Relaxed structures from a DFT study of Ga on Al's site near the interface of amorphous Al2O3 on amorphous InGaZn4O7

They can include metastable forms and reference structures, such as a clean host or a free molecule. Learned potentials proposed many of the starting structures, and made any amorphous part.

A periodic cell (Al51Ga12In11O155Zn44, charge -1, net moment 1 μB), relaxed in r2SCAN:
273
Lattice="11 0 0 0 11 0 0 0 25.5228" pbc="T T T"
Ga 3.624 1.339 0.029
Zn 3.552 4.409 0.051
Zn 0.513 1.338 0.226
O 5.5 3.875 0.161
O 8.552 7.721 0.163
Al 10.667 4.57 0.355
Zn 2.208 6.983 0.417
Zn 5.074 8.63 0.387
Ga 6.677 0.474 0.529
Zn 10.493 7.875 0.469
O 7.025 9.704 0.583
In 7.544 5.795 0.675
O 3.19 8.855 0.787
Zn 8.609 2.302 1.444
O 2.984 5.603 1.445
O 5.993 7.192 1.426
O 10.404 1.541 1.847
O 3.941 1.902 1.756
O 6.871 1.357 2.123
O 7.738 3.975 2.063
O 10.848 4.456 2.14
O 0.875 7.585 2.091
In 7.743 8.429 2.138
In 5.687 3.192 2.296
Zn 4.457 6.509 2.404
O 8.678 6.573 2.547
Zn 1.351 5.671 2.607
Zn 2.362 8.895 2.649
Zn 10.727 10.883 2.824
O 9.544 9.341 2.97
O 1.677 10.677 3.02
Ga 3.043 0.951 3.094
Zn 0.324 2.763 3.186
O 4.862 4.871 3.349
Zn 10.504 7.675 3.547
In 8.934 4.806 3.647
O 3.797 7.909 3.63
O 6.959 9.577 3.666
O 2.144 2.422 3.842
O 4.417 10.97 3.82
Zn 6.331 0.615 3.858
O 5.492 2.492 4.411
O 1.943 5.464 4.469
Zn 5.253 8.975 4.454
Ga 8.659 10.007 4.623
O 10.184 3.351 4.717
In 3.415 3.842 4.712
O 10.295 0.154 4.806
Zn 5.739 5.764 4.85
O 0.946 8.383 4.846
O 9.95 6.32 5.037
Zn 2.615 7.288 5.092
O 7.564 5.019 5.285
Zn 1.03 10.327 5.269
O 7.681 0.436 5.365
O 6.368 7.399 5.576
Zn 4.346 0.587 5.686
In 0.366 4.816 5.778
Zn 9.453 1.594 5.904
Ga 8.144 6.864 5.923
O 8.93 8.656 5.853
O 4.669 4.668 6.118
O 2.491 0.276 6.164
In 6.475 3.253 6.189
O 5.051 9.778 6.227
In 10.784 7.963 6.609
O 1.879 3.595 6.669
O 3.297 7.724 6.84
Zn 6.662 10.8 6.92
Zn 1.553 1.67 7.006
O 5.442 1.471 7.068
O 8.228 2.477 7.15
Zn 5.388 8.15 7.246
O 0.603 6.184 7.447
O 0.831 9.539 7.422
Zn 2.919 9.627 7.362
O 10.745 1.497 7.59
O 8.738 6.86 7.749
Zn 4.704 5.121 7.998
O 6.272 4.038 8.235
Zn 2.378 6.804 8.234
O 6.777 9.612 8.435
Zn 9.731 2.884 8.529
Ga 2.007 3.845 8.531
Zn 4.261 1.196 8.579
O 5.615 6.763 8.552
Zn 0.087 10.851 8.623
Zn 7.016 2.333 8.779
Zn 7.325 5.627 8.848
O 2.6 2.133 8.917
Zn 10.269 5.728 8.937
O 3.885 10.31 8.932
In 8.377 8.5 9.138
O 3.144 5.13 9.159
O 0.428 4.013 9.427
O 8.82 4.477 9.355
O 9.551 10.139 9.687
O 5.712 1.396 9.945
O 2.388 7.73 9.869
O 8.59 2.043 10.07
Zn 5.721 10.231 10.072
O 10.453 7.147 10.257
O 1.188 10.974 10.255
O 7.548 7.088 10.436
Zn 5.546 7.289 10.404
In 2.867 9.618 10.68
Ga 8.587 0.371 10.809
In 2.162 1.707 10.984
Ga 8.448 3.684 11.097
Ga 1.096 7.265 11.057
Zn 3.486 5.119 11.216
O 4.784 8.851 11.258
O 7.2 10.366 11.349
Ga 5.437 2.478 11.389
O 6.628 3.906 11.357
Zn 0.427 4.408 11.375
Zn 10.81 9.985 11.393
O 3.74 3.199 11.579
Zn 9 6.95 11.731
O 3.491 0.319 11.825
O 9.624 4.943 11.849
O 4.954 6.145 11.953
O 1.206 8.813 12.048
O 1.718 5.777 12.062
O 9.796 0.417 12.187
O 0.739 2.669 12.17
O 9.409 8.641 12.662
Zn 6.491 5.312 12.764
O 8.469 2.643 12.886
Zn 4.742 7.848 12.979
Zn 7.752 9.579 13.015
O 5.651 1.619 13.132
Ga 10.194 1.979 13.122
Al 4.13 0.54 13.421
O 8.012 6.23 13.62
Zn 0.027 8.587 13.686
Zn 9.68 5.287 13.794
O 3.021 7.534 13.884
Zn 4.303 3.279 13.996
Al 2.013 6.075 14.017
Ga 7.118 2.426 14.107
Zn 1.576 2.692 14.145
O 6.344 8.319 14.107
O 2.723 4.434 14.236
O 0.234 6.675 14.242
O 3.201 1.669 14.3
O 6.184 4.073 14.323
O 4.234 9.989 14.335
O 0.202 1.255 14.427
O 10.544 3.74 14.396
O 7.219 10.627 14.606
O 1.247 9.629 14.834
Al 2.866 8.926 14.94
Al 7.575 7.312 14.97
Al 5.793 9.756 15.25
Al 0.375 -0.001 15.555
O 7.799 1.886 15.761
O 9.036 7.827 15.854
Al 8.134 0.179 15.972
Al 5.894 4.769 16.041
O 4.352 5.692 16.008
O 1.841 6.014 16.006
O 9.722 10.422 15.958
O 4.588 3.245 16.14
Al 10.763 3.773 16.113
Al 2.977 4.422 16.141
Al 0.204 6.708 16.065
O 6.829 6.366 16.235
O 1.497 3.252 16.263
O 5.326 0.159 16.552
O 10.109 5.421 16.594
O 3.189 8.428 16.59
O 6.351 8.894 16.701
O 7.393 4.148 16.968
Al 9.734 8.965 16.969
O 0.914 0.525 17.065
Al 4.831 1.783 17.089
O 0.337 8.196 17.069
O 9.851 2.857 17.239
Al 3.493 6.485 17.396
Al 1.618 1.992 17.532
Al 7.956 2.53 17.518
Al 8.529 5.381 17.521
O 7.735 0.004 17.719
Al 6.409 7.455 17.794
Al 1.93 8.664 17.83
O 3.287 1.53 17.941
O 3.07 4.714 17.934
Al 6.074 10.244 17.977
O 6.159 2.326 18.194
O 5.009 6.557 18.432
O 7.768 6.599 18.573
O 2.413 7.198 18.621
O 9.48 9.425 18.67
O 1.088 2.93 18.929
O 2.22 10.039 18.851
O 8.776 1.895 19.09
Al 10.188 3.071 19.094
O 9.156 4.571 19.076
O 5.982 8.817 19.079
Al 8.936 0.134 19.236
O 5.09 0.128 19.335
Al 3.33 0.348 19.265
Al 2.505 4.179 19.494
Al 5.731 3.078 19.713
O 6.443 4.674 20.042
O 3.934 3.08 20.107
O 1.118 5.297 20.055
Al 8.175 5.612 20.144
Al 5.181 5.915 20.069
Al 10.001 8.493 20.063
O 0.727 8.409 20.151
O 10.675 0.251 20.264
Al 2.015 6.958 20.329
Al 1.182 10.141 20.437
O 9.341 6.977 20.46
O 3.558 5.561 20.624
Al 5.038 8.625 20.567
O 7.757 10.794 20.553
O 2.452 0.411 20.811
Al 6.108 0.328 20.875
O 10.507 3.033 20.933
O 3.309 8.322 20.975
O 5.906 2.055 21.146
O 5.853 7.136 21.18
Al 0.547 4.368 21.412
O 9.517 9.175 21.641
Al 10.732 1.434 21.663
O 5.301 9.96 21.663
Al 4.261 2.61 21.852
O 2.163 3.767 22.023
O 8.366 5.527 22.015
O 1.824 6.636 22.133
Al 9.026 7.276 22.185
Al 8.406 10.471 22.227
O 0.945 10.058 22.378
O 9.229 1.118 22.523
Al 3.271 5.32 22.502
Al 2.34 0.314 22.61
O 3.965 1.132 22.789
O 4.708 4.073 22.799
Al 2.972 8.052 22.752
O 1.055 1.623 22.914
O 6.836 0.308 22.983
O 10.775 4.792 22.965
O 7.629 7.92 22.996
O 4.208 6.807 23.148
Al 5.972 7.195 23.08
Al 8.939 4.567 23.345
O 10.433 7.471 23.264
O 7.538 3.36 23.395
Al 10.607 9.285 23.385
Al 5.073 10.527 23.39
O 3.26 9.822 23.488
Al 7.895 1.644 23.558
Al 0.821 6.346 23.668
Al 1.605 3.273 23.757
O 8.955 9.929 23.893
Al 6.024 4.2 24
O 2.256 5.089 24.075
O 5.756 8.836 24.099
O 6.534 5.859 24.197
O 1.944 7.84 24.233
Al 7.698 8.86 24.558
O 3.011 2.786 24.717
Al 2.097 9.542 25.007
O 5.093 0.338 25.089
O 0.375 3.154 25.103
O 9.06 4.718 25.125
O 0.275 9.483 25.095
O 8.032 1.461 25.282
O 2.09 0.305 25.428
O 0.329 6.133 25.43

A periodic cell (Al51Ga12In11O155Zn44), relaxed in r2SCAN:
273
Lattice="11 0 0 0 11 0 0 0 25.5228" pbc="T T T"
Zn 2.959 4.162 0.22
O 8.596 7.636 0.227
Al 10.672 4.568 0.313
Zn 0.937 1.424 0.423
Zn 2.223 7.027 0.448
Zn 5.021 8.721 0.374
Ga 6.615 0.403 0.516
Zn 10.543 7.838 0.468
O 6.096 4.323 0.617
O 7.102 9.668 0.566
In 7.508 5.801 0.73
O 3.116 8.959 0.751
O 2.8 1.646 1.238
Zn 8.754 2.195 1.369
O 5.904 7.309 1.381
O 2.909 5.585 1.478
O 10.566 1.528 1.832
O 6.426 1.329 2.037
O 10.838 4.482 2.123
O 0.844 7.584 2.136
In 7.695 8.391 2.155
Zn 4.465 6.484 2.34
In 5.985 3.354 2.456
O 8.078 3.475 2.548
O 8.299 6.406 2.62
Zn 2.378 8.914 2.617
Zn 1.307 5.689 2.652
Zn 10.641 10.845 2.768
Ga 2.871 0.96 2.932
O 9.505 9.284 2.977
O 1.565 10.606 3.109
Zn 0.332 2.806 3.205
O 4.899 4.948 3.403
O 3.787 7.914 3.599
O 6.914 9.609 3.635
O 4.282 0.111 3.711
Zn 10.598 7.782 3.674
Zn 6.231 0.623 3.828
O 2.179 2.469 3.828
In 9.009 4.807 3.777
O 5.478 2.565 4.42
Zn 5.262 8.925 4.44
O 1.995 5.49 4.483
Ga 8.596 10.036 4.61
In 3.469 3.848 4.703
O 10.227 0.168 4.777
O 10.308 3.373 4.825
Zn 5.755 5.811 4.911
O 10.007 6.333 4.999
O 0.963 8.403 4.975
Zn 2.651 7.325 5.105
Zn 1.012 10.373 5.168
O 7.613 0.475 5.316
O 7.591 5.075 5.402
Zn 4.229 0.576 5.616
O 6.358 7.459 5.607
In 0.451 4.869 5.806
O 8.941 8.655 5.78
Zn 9.441 1.606 5.907
Ga 8.129 6.909 5.953
O 4.667 4.695 6.143
O 5.016 9.821 6.139
O 2.406 0.26 6.19
In 6.448 3.268 6.227
O 1.908 3.609 6.694
In 10.742 8 6.708
O 3.306 7.753 6.864
Zn 6.586 10.864 6.879
O 5.335 1.494 6.998
Zn 1.534 1.698 7.023
O 8.191 2.45 7.157
Zn 5.362 8.237 7.272
Zn 2.818 9.633 7.397
O 0.609 6.198 7.465
O 10.721 1.518 7.59
O 0.799 9.504 7.573
O 8.808 6.972 7.753
Zn 4.706 5.156 8.017
O 6.261 4.052 8.26
Zn 2.383 6.826 8.251
O 6.727 9.64 8.38
Zn 9.724 2.897 8.538
O 5.636 6.796 8.539
Zn 4.244 1.2 8.563
Ga 2.019 3.854 8.555
Zn 0.07 10.9 8.661
Zn 7.024 2.364 8.812
O 2.582 2.132 8.92
Zn 7.316 5.647 8.881
O 3.865 10.313 8.913
Zn 10.274 5.75 8.971
O 3.146 5.149 9.165
In 8.317 8.569 9.181
O 8.817 4.498 9.332
O 0.423 4.031 9.42
O 9.527 10.178 9.685
O 5.707 1.408 9.925
O 2.409 7.729 9.892
O 8.591 2.069 10.082
Zn 5.688 10.258 10.066
O 1.174 0 10.283
O 10.463 7.167 10.269
O 7.544 7.098 10.429
Zn 5.526 7.301 10.4
In 2.852 9.633 10.682
Ga 8.577 0.397 10.827
In 2.167 1.721 10.998
Ga 8.445 3.705 11.109
Ga 1.102 7.284 11.073
Zn 3.48 5.136 11.235
O 4.778 8.867 11.245
O 6.622 3.93 11.335
O 7.212 10.324 11.296
Ga 5.432 2.498 11.376
Zn 0.427 4.424 11.38
Zn 10.794 10.007 11.417
O 3.735 3.215 11.545
Zn 9.002 6.966 11.73
O 3.526 0.338 11.786
O 9.621 4.964 11.835
O 4.956 6.16 11.945
O 1.205 8.838 12.047
O 1.715 5.788 12.062
O 9.775 0.441 12.204
O 0.735 2.685 12.155
O 9.406 8.665 12.64
Zn 6.488 5.327 12.765
O 8.462 2.67 12.882
Zn 4.732 7.862 12.974
Zn 7.734 9.576 13.004
O 5.67 1.623 13.101
Ga 10.192 2.014 13.129
Al 4.15 0.553 13.392
O 8.016 6.25 13.607
Zn 0.01 8.601 13.69
Zn 9.688 5.318 13.793
O 3.013 7.557 13.871
Zn 4.31 3.291 14.012
Al 2.015 6.096 14.02
Ga 7.115 2.432 14.105
Zn 1.586 2.708 14.138
O 6.335 8.31 14.093
O 2.737 4.455 14.224
O 0.232 6.695 14.236
O 3.212 1.686 14.254
O 6.178 4.08 14.312
O 4.234 10.002 14.293
O 0.212 1.276 14.413
O 10.551 3.754 14.357
O 7.213 10.608 14.594
O 1.231 9.652 14.804
Al 2.853 8.962 14.914
Al 7.579 7.328 14.965
Al 5.772 9.754 15.235
Al 0.369 0.018 15.54
O 7.772 1.867 15.753
O 9.026 7.869 15.848
Al 8.121 0.162 15.967
Al 5.89 4.763 16.04
O 4.373 5.72 15.995
O 1.85 6.039 15.987
O 9.725 10.444 15.966
O 4.589 3.25 16.148
Al 10.762 3.784 16.079
Al 2.979 4.448 16.133
Al 0.213 6.725 16.067
O 1.502 3.269 16.238
O 6.907 6.34 16.249
O 5.324 0.159 16.528
O 10.089 5.433 16.539
O 3.189 8.513 16.568
O 6.288 8.859 16.677
O 0.945 0.524 17.041
O 7.361 4.123 16.951
Al 9.742 8.984 16.977
Al 4.829 1.776 17.098
O 0.347 8.218 17.063
O 9.848 2.833 17.167
Al 8.477 5.407 17.448
Al 3.512 6.507 17.396
Al 1.629 2.003 17.51
Al 7.946 2.528 17.502
O 7.724 10.932 17.705
Al 6.439 7.457 17.803
Al 1.941 8.739 17.817
O 3.284 1.521 17.942
O 3.07 4.75 17.91
Al 6.046 10.217 17.948
O 6.167 2.278 18.216
O 5.041 6.554 18.421
O 7.779 6.588 18.594
O 2.446 7.271 18.592
O 9.495 9.391 18.694
O 1.08 2.951 18.892
O 2.164 10.086 18.911
O 8.788 1.857 19.03
Al 10.181 3.062 18.997
O 9.144 4.546 18.967
O 6.053 8.806 19.074
Al 8.916 0.096 19.225
O 5.04 0.065 19.311
Al 3.288 0.384 19.32
Al 2.534 4.211 19.482
Al 5.724 3.009 19.75
O 3.931 3.068 20.027
O 6.477 4.599 20.036
O 1.138 5.382 19.952
Al 5.237 5.862 20.036
Al 8.211 5.527 20.115
Al 10.013 8.431 20.081
O 0.744 8.421 20.228
O 10.629 0.271 20.301
Al 2.061 6.995 20.298
O 9.414 6.868 20.476
Al 5.094 8.563 20.532
Al 1.159 10.179 20.509
O 3.601 5.551 20.554
O 7.735 10.806 20.555
Al 6.061 0.274 20.815
O 10.419 3.121 20.821
O 2.454 0.449 20.912
O 3.384 8.268 20.934
O 5.749 1.949 21.189
Al 0.506 4.431 21.24
O 5.937 7.08 21.152
Al 10.544 1.549 21.592
O 9.479 9.125 21.628
O 5.35 9.894 21.647
Al 4.074 2.671 21.818
O 2.193 3.751 21.819
O 8.46 5.337 22.001
O 1.929 6.603 22.107
Al 9.117 7.104 22.203
Al 8.403 10.447 22.219
Al 3.333 5.285 22.435
O 0.923 10.089 22.441
O 9.101 1.147 22.512
O 4.673 4.081 22.73
Al 3.085 7.98 22.715
Al 2.107 0.481 22.752
O 0.819 1.819 22.82
O 0.073 4.762 22.918
O 3.627 1.432 23.025
Al 6.047 7.036 23.033
O 6.827 0.153 23.084
O 4.292 6.73 23.126
O 7.744 7.669 23.095
O 10.523 7.431 23.221
Al 10.604 9.241 23.378
O 3.429 9.648 23.438
Al 5.206 10.203 23.416
Al 1.268 3.494 23.464
Al 8.085 4.65 23.55
Al 7.802 1.55 23.632
O 7.132 3.154 23.597
Al 0.898 6.315 23.618
O 8.968 9.855 23.879
O 2.363 4.925 24.016
O 6.588 5.581 24.027
O 5.877 8.643 24.112
O 2.032 7.748 24.205
Al 5.622 3.982 24.318
Al 7.762 8.755 24.577
O 2.028 0.335 24.692
Al 2.123 9.501 24.823
O 5.048 0.088 25.068
Ga 3.663 1.316 25.055
O 4.335 3.009 25.129
O 9.034 4.611 25.104
O 0.323 9.382 25.083
O 0.756 3.266 25.214
O 8.062 1.335 25.351
O 0.382 6.105 25.393

A periodic cell (Al51Ga12In11O155Zn44), relaxed in r2SCAN:
273
Lattice="11 0 0 0 11 0 0 0 25.5228" pbc="T T T"
Ga 3.626 1.343 0.033
Zn 3.557 4.418 0.04
Zn 0.514 1.342 0.208
O 5.508 3.886 0.167
O 8.55 7.725 0.165
Al 10.668 4.58 0.354
Zn 2.225 6.976 0.391
Zn 10.499 7.886 0.444
Zn 5.08 8.638 0.376
Ga 6.685 0.482 0.523
O 7.023 9.711 0.578
In 7.543 5.805 0.656
O 3.197 8.849 0.786
Zn 8.614 2.316 1.431
O 2.985 5.607 1.444
O 6.002 7.194 1.429
O 3.946 1.911 1.764
O 10.412 1.561 1.851
O 6.878 1.367 2.121
O 7.752 3.993 2.067
O 10.846 4.469 2.145
O 0.871 7.597 2.092
In 7.746 8.44 2.124
In 5.697 3.2 2.282
Zn 4.454 6.522 2.391
Zn 1.348 5.695 2.591
O 8.707 6.604 2.574
Zn 2.358 8.901 2.631
Zn 10.725 10.894 2.81
O 9.539 9.366 2.953
O 1.673 10.681 3.042
Ga 3.041 0.955 3.087
Zn 0.328 2.775 3.181
O 4.862 4.881 3.334
Zn 10.479 7.68 3.53
In 8.943 4.821 3.647
O 3.791 7.913 3.625
O 6.948 9.583 3.649
O 2.146 2.429 3.843
O 4.406 10.982 3.832
Zn 6.312 0.626 3.854
O 5.5 2.515 4.39
Zn 5.262 8.959 4.446
O 1.948 5.463 4.454
Ga 8.645 10.015 4.6
O 10.196 3.367 4.716
In 3.424 3.846 4.681
O 10.283 0.164 4.799
Zn 5.735 5.755 4.841
O 0.919 8.37 4.848
O 9.957 6.299 5.051
Zn 2.603 7.303 5.08
O 7.562 5.019 5.279
Zn 1.009 10.313 5.251
O 7.671 0.439 5.355
O 6.352 7.387 5.573
Zn 4.314 0.533 5.708
In 0.379 4.821 5.761
O 8.921 8.639 5.794
Zn 9.441 1.577 5.914
Ga 8.127 6.864 5.918
O 4.651 4.662 6.106
O 2.457 0.248 6.177
In 6.462 3.242 6.182
O 5.07 9.762 6.213
In 10.75 7.941 6.606
O 1.85 3.588 6.662
O 3.271 7.729 6.834
Zn 6.659 10.798 6.914
O 5.416 1.463 7.045
Zn 1.543 1.659 7.015
O 8.216 2.474 7.141
Zn 5.368 8.156 7.252
O 0.591 6.165 7.437
O 0.78 9.518 7.427
Zn 2.848 9.605 7.399
O 10.729 1.495 7.586
O 8.753 6.894 7.736
Zn 4.694 5.117 7.989
O 6.265 4.04 8.213
Zn 2.365 6.793 8.226
O 6.774 9.611 8.429
Zn 9.723 2.875 8.537
Ga 1.994 3.838 8.524
O 5.607 6.759 8.54
Zn 4.254 1.187 8.577
Zn 0.068 10.849 8.626
Zn 7.009 2.345 8.782
O 2.583 2.121 8.888
Zn 7.314 5.628 8.851
Zn 10.258 5.727 8.945
O 3.867 10.301 8.919
O 3.13 5.129 9.135
In 8.367 8.508 9.166
O 8.807 4.476 9.338
O 0.412 4.01 9.412
O 9.538 10.148 9.682
O 2.362 7.739 9.846
O 5.707 1.393 9.932
O 8.577 2.046 10.063
Zn 5.71 10.228 10.069
O 10.433 7.159 10.242
O 1.18 10.974 10.245
O 7.537 7.074 10.426
Zn 5.532 7.28 10.398
In 2.857 9.613 10.683
Ga 8.575 0.376 10.812
In 2.155 1.703 10.974
Ga 1.079 7.271 11.046
Ga 8.435 3.684 11.097
Zn 3.472 5.115 11.221
O 4.775 8.844 11.245
O 6.613 3.912 11.335
O 7.2 10.347 11.332
Ga 5.421 2.481 11.379
Zn 0.419 4.405 11.372
Zn 10.801 9.995 11.402
O 3.717 3.192 11.512
Zn 8.986 6.949 11.738
O 3.494 0.318 11.807
O 9.616 4.945 11.833
O 4.944 6.142 11.943
O 1.706 5.779 12.037
O 1.2 8.817 12.037
O 9.786 0.429 12.181
O 0.732 2.668 12.153
O 9.407 8.65 12.642
Zn 6.477 5.308 12.762
O 8.459 2.647 12.87
Zn 4.74 7.847 12.978
Zn 7.748 9.581 13.016
O 5.644 1.626 13.115
Ga 10.188 1.991 13.124
Al 4.129 0.536 13.408
O 8.007 6.234 13.602
Zn 0.018 8.587 13.683
Zn 9.671 5.284 13.787
O 3.013 7.534 13.867
Zn 4.311 3.269 14.036
Al 2.005 6.075 14.013
Ga 7.115 2.426 14.101
Zn 1.577 2.69 14.137
O 6.345 8.322 14.097
O 2.725 4.433 14.215
O 0.221 6.672 14.218
O 3.199 1.667 14.281
O 6.185 4.075 14.32
O 4.232 9.985 14.322
O 0.208 1.25 14.409
O 10.53 3.729 14.381
O 7.213 10.636 14.595
O 1.242 9.625 14.824
Al 2.862 8.922 14.931
Al 7.576 7.313 14.963
Al 5.79 9.76 15.245
Al 0.372 10.998 15.545
O 7.799 1.89 15.751
O 9.049 7.824 15.834
O 9.717 10.421 15.946
Al 8.132 0.182 15.964
Al 5.893 4.774 16.043
O 4.346 5.696 15.998
O 1.822 6.011 15.978
Al 0.185 6.712 16.046
O 4.586 3.247 16.138
Al 10.755 3.769 16.102
Al 2.962 4.436 16.133
O 1.492 3.254 16.248
O 6.83 6.369 16.227
O 5.324 0.16 16.543
O 10.099 5.416 16.574
O 3.189 8.422 16.58
O 6.363 8.898 16.692
O 7.389 4.149 16.968
Al 9.734 8.966 16.962
O 0.912 0.526 17.054
Al 4.83 1.784 17.089
O 0.335 8.194 17.061
O 9.848 2.854 17.233
Al 3.505 6.492 17.396
Al 1.614 1.995 17.522
Al 7.954 2.528 17.516
Al 8.531 5.377 17.518
O 7.735 0.016 17.712
Al 6.416 7.459 17.791
Al 1.927 8.661 17.822
O 3.283 1.535 17.933
O 3.064 4.725 17.922
Al 6.076 10.247 17.969
O 6.157 2.329 18.193
O 5.019 6.554 18.427
O 7.776 6.602 18.565
O 2.419 7.202 18.618
O 9.476 9.428 18.663
O 2.217 10.039 18.842
O 1.087 2.935 18.918
O 8.776 1.9 19.091
Al 10.189 3.072 19.09
O 9.163 4.574 19.072
O 5.981 8.82 19.072
Al 8.936 0.138 19.231
O 5.086 0.13 19.323
Al 3.326 0.349 19.253
Al 2.502 4.182 19.479
Al 5.733 3.086 19.711
O 6.448 4.68 20.044
O 3.934 3.093 20.101
O 1.124 5.298 20.056
Al 8.18 5.614 20.14
Al 5.186 5.922 20.069
O 0.726 8.409 20.146
Al 9.999 8.497 20.057
O 10.675 0.251 20.26
Al 2.016 6.962 20.326
Al 1.182 10.141 20.426
O 9.34 6.981 20.459
O 3.562 5.571 20.625
Al 5.037 8.635 20.562
O 7.755 10.799 20.55
O 2.452 0.418 20.801
Al 6.104 0.335 20.856
O 10.515 3.034 20.931
O 3.308 8.334 20.974
O 5.901 2.058 21.143
O 5.852 7.147 21.18
Al 0.553 4.368 21.41
O 9.518 9.178 21.641
Al 10.735 1.434 21.66
O 5.3 9.974 21.659
Al 4.255 2.619 21.846
O 2.169 3.768 22.031
O 8.372 5.529 22.016
O 1.824 6.641 22.133
Al 9.026 7.28 22.183
Al 8.404 10.477 22.223
O 0.95 10.059 22.37
O 9.231 1.122 22.521
Al 3.273 5.328 22.498
Al 2.343 0.317 22.595
Al 2.97 8.062 22.747
O 3.962 1.142 22.79
O 4.707 4.077 22.804
O 1.055 1.621 22.925
O 6.839 0.312 22.994
O 10.784 4.791 22.969
O 7.63 7.918 22.998
Al 5.97 7.203 23.075
O 4.206 6.817 23.151
Al 8.947 4.568 23.342
O 10.431 7.475 23.27
O 7.543 3.365 23.401
Al 10.607 9.292 23.373
Al 5.076 10.544 23.384
O 3.259 9.837 23.495
Al 7.9 1.647 23.555
Al 0.82 6.35 23.662
Al 1.604 3.277 23.757
O 8.957 9.933 23.891
Al 6.027 4.204 23.995
O 2.261 5.098 24.08
O 5.758 8.845 24.094
O 6.528 5.866 24.201
O 1.94 7.851 24.229
Al 7.698 8.866 24.549
O 3.002 2.789 24.731
Al 2.1 9.551 25.007
O 5.096 0.35 25.093
O 0.372 3.16 25.108
O 9.061 4.726 25.127
O 0.277 9.5 25.089
O 8.044 1.468 25.282
O 0.334 6.14 25.432
O 2.095 0.302 25.484
